Calculations on substitutional zinc on the silver site (Zn<sub>Ag</sub>) in AgSrSi (I-4m2) (substituted fraction x = 1/10) with DFT (r2SCAN) yield a substitution energy E<sub>sub</sub> of -0.25 eV.
Calculations on substitutional zinc on the aluminum site (Zn<sub>Al</sub>) (site 2 of 3) in Al<sub>4</sub>CuIr<sub>3</sub>La<sub>2</sub> (C222) (substituted fraction x = 1/12) with optB88-vdW (remark: doubtful: it includes the strain energy of another functional's geometry) yield a substitution energy E<sub>sub</sub> of 0.91 eV.
With DFT (PBEsol), we obtain for substitutional gold on the copper site (Au<sub>Cu</sub>) in SnCuAg<sub>2</sub>Se<sub>4</sub> (I-4) (substituted fraction x = 1/4) a substitution energy E<sub>sub</sub> of 0.62 eV.
With DFT (PBEsol), we obtain for substitutional lead on the indium site (Pb<sub>In</sub>) (site 1 of 2) in GaIn<sub>4</sub>ScN<sub>6</sub> (P3) (substituted fraction x = 1/12) a substitution energy E<sub>sub</sub> of 1.96 eV.
Calculations on Cu substituting for Ru in Ru2AlSi (P4/mmm) (1 in 16) with hybrid DFT (HSE06) (remark: doubtful) yield a substitution energy E<sub>sub</sub> of 1.15 eV.
With r²SCAN+rVV10, we obtain for phosphorus at a substitutional site (P<sub>C</sub>) in 3R graphite (C) (substituted fraction x = 1/64) a substitution energy E<sub>sub</sub> of 3.60 eV.
With hybrid DFT (HSE06), we obtain for Bi substituting for Sb in AuSb (Pnma) (1 in 16) (remark: doubtful: it includes the strain energy of another functional's geometry) a substitution energy E<sub>sub</sub> of 0.00 eV.
With hybrid DFT (HSE06), we obtain for substitutional sodium on the aluminum site (Na<sub>Al</sub>) in Al<sub>12</sub>W (Im-3) (substituted fraction x = 1/24) a substitution energy E<sub>sub</sub> of 1.87 eV.
With MACE-MPA-0 (machine-learned potential), we obtain for substitutional calcium on the strontium site (Ca<sub>Sr</sub>) in Lu<sub>2</sub>SrO<sub>4</sub> (Cmcm) (substituted fraction x = 1/4) a substitution energy E<sub>sub</sub> of -0.13 eV.
Calculations on substitutional lead on the yttrium site (Pb<sub>Y</sub>) in In<sub>3</sub>Sc<sub>3</sub>Y<sub>2</sub>N<sub>8</sub> (C2/m) (substituted fraction x = 1/4) with GAM (remark: doubtful: it includes the strain energy of another functional's geometry) yield a substitution energy E<sub>sub</sub> of 5.74 eV.
With DFT (r2SCAN), we obtain for substitutional magnesium on the manganese site (Mg<sub>Mn</sub>) in MnCs<sub>2</sub>F<sub>5</sub> (P4/mmm) (substituted fraction x = 1/4) (remark: not the ground state) a substitution energy E<sub>sub</sub> of -1.60 eV.
With DFT (PBEsol), we obtain for substitutional silver on the chromium site (Ag<sub>Cr</sub>) in MoSi2-type AlCr<sub>2</sub> (substituted fraction x = 1/18) a substitution energy E<sub>sub</sub> of 1.40 eV.
With r²SCAN+SOC, we obtain for Al substituting for Zn (next to 4 Te) in Cd2Zn2STe3 (Pm) (1 in 8) (remark: doubtful: it includes the strain energy of another functional's geometry) a substitution energy E<sub>sub</sub> of 1.11 eV.
Calculations on substitutional cobalt on the nickel site (Co<sub>Ni</sub>) in Ni<sub>2</sub>PdPtSi<sub>2</sub> (P4mm) (substituted fraction x = 1/8) with r²SCAN+rVV10 yield a substitution energy E<sub>sub</sub> of 0.34 eV.
Calculations on substitutional tungsten on the scandium site (W<sub>Sc</sub>) (site 2 of 2) in Sc<sub>6</sub>As<sub>5</sub>Te (C2/m) (substituted fraction x = 1/18) with hybrid DFT (HSE06) (remark: doubtful: it includes the strain energy of another functional's geometry) yield a substitution energy E<sub>sub</sub> of 5.04 eV.
With DFT (LDA), we obtain for substitutional germanium on the indium site (Ge<sub>In</sub>) in Al<sub>2</sub>GaInN<sub>4</sub> (P-42c) (substituted fraction x = 1/4) (remark: doubtful: it includes the strain energy of another functional's geometry) a substitution energy E<sub>sub</sub> of 0.95 eV.
Calculations on substitutional arsenic on the nitrogen site (As<sub>N</sub>) (3-fold site) in h-W<sub>2</sub>N<sub>3</sub> (substituted fraction x = 1/24) with hybrid DFT (HSE06) (remark: doubtful: it includes the strain energy of another functional's geometry) yield a substitution energy E<sub>sub</sub> of -0.81 eV.
With DFT (PBEsol), we obtain for substitutional tungsten on the titanium site (W<sub>Ti</sub>) in Al<sub>2</sub>Cu<sub>2</sub>Pd<sub>2</sub>TiZr (P-4m2) (substituted fraction x = 1/4) a substitution energy E<sub>sub</sub> of 2.19 eV.
Calculations on Ni substituting for Pd (site 2 of 2) in Ca2Pd (P31m) (1 in 9) with hybrid DFT (HSE06) yield a substitution energy E<sub>sub</sub> of 1.83 eV.
Calculations on substitutional copper on the niobium site (Cu<sub>Nb</sub>) in InNb<sub>3</sub> (Pm-3n) (substituted fraction x = 1/24) with DFT (PBEsol) yield a substitution energy E<sub>sub</sub> of 0.32 eV.
Calculations on substitutional palladium on the ruthenium site (Pd<sub>Ru</sub>) in Pt<sub>9</sub>RuMg<sub>2</sub> (P4/mmm) (substituted fraction x = 1/4) with DFT (r2SCAN) (remark: doubtful) yield a substitution energy E<sub>sub</sub> of -0.57 eV.
Calculations on substitutional tin on the gallium site (Sn<sub>Ga</sub>) in GaCsSe<sub>2</sub> (C2/c) (substituted fraction x = 1/8) with DFT (r2SCAN) (remark: doubtful) yield a substitution energy E<sub>sub</sub> of 1.74 eV.
Calculations on substitutional tin on the vanadium site (Sn<sub>V</sub>) in VSr<sub>2</sub>N<sub>3</sub> (C2/c) (substituted fraction x = 1/4) with r²SCAN+D3(BJ)-ATM (remark: doubtful: it includes the strain energy of another functional's geometry) yield a substitution energy E<sub>sub</sub> of 5.99 eV.
With DFT (r2SCAN), we obtain for substitutional tellurium on the phosphorus site (Te<sub>P</sub>) (4-fold site) in Cu<sub>2</sub>BaP<sub>2</sub> (Cmme) (substituted fraction x = 1/12) a substitution energy E<sub>sub</sub> of 0.35 eV.
Calculations on Au substituting for Pt (next to 8 Pt and 4 Zn) in Pt5Pd2Zn (I4/mmm) (1 in 25) with DFT (PBEsol) yield a substitution energy E<sub>sub</sub> of 0.53 eV.
Calculations on As substituting for Te (site 4 of 5) in Hg5ZnSeTe5 (P1) (1 in 15) with DFT (r2SCAN) yield a substitution energy E<sub>sub</sub> of 0.97 eV.
With SOGGA, we obtain for substitutional indium on the thallium site (In<sub>Tl</sub>) (site 1 of 2) in Tl<sub>6</sub>SI<sub>4</sub> (P4/mnc) (substituted fraction x = 1/24) (remark: doubtful: it includes the strain energy of another functional's geometry) a substitution energy E<sub>sub</sub> of 0.32 eV.
With MACE-MPA-0 (machine-learned potential), we obtain for In substituting for Ti in C54 TiSi2 (Fddd) (1 in 12) a substitution energy E<sub>sub</sub> of 3.93 eV.
Calculations on substitutional zinc on the lithium site (Zn<sub>Li</sub>) in Bi<sub>2</sub>AcLi<sub>2</sub>K (P-3m1) (substituted fraction x = 1/8) with rev-vdW-DF2 (remark: doubtful: it includes the strain energy of another functional's geometry) yield a substitution energy E<sub>sub</sub> of 0.95 eV.
With MACE-MPA-0 (machine-learned potential), we obtain for substitutional silver on the magnesium site (Ag<sub>Mg</sub>) in Sn<sub>2</sub>BeMgAs<sub>4</sub> (I-4) (substituted fraction x = 1/4) a substitution energy E<sub>sub</sub> of 1.37 eV.
Calculations on substitutional carbon on the nitrogen site (C<sub>N</sub>) (site 2 of 3) in In<sub>6</sub>N<sub>3</sub>PAs<sub>2</sub> (Cm) (substituted fraction x = 1/9) with hybrid DFT (HSE06) (remark: doubtful) yield a substitution energy E<sub>sub</sub> of 1.88 eV.
Calculations on substitutional sulfur on the arsenic site (S<sub>As</sub>) (next to 4 In) in GaIn<sub>7</sub>P<sub>4</sub>As<sub>4</sub> (Pmm2) (substituted fraction x = 1/8) with AM05 (remark: doubtful: it includes the strain energy of another functional's geometry) yield a substitution energy E<sub>sub</sub> of -0.25 eV.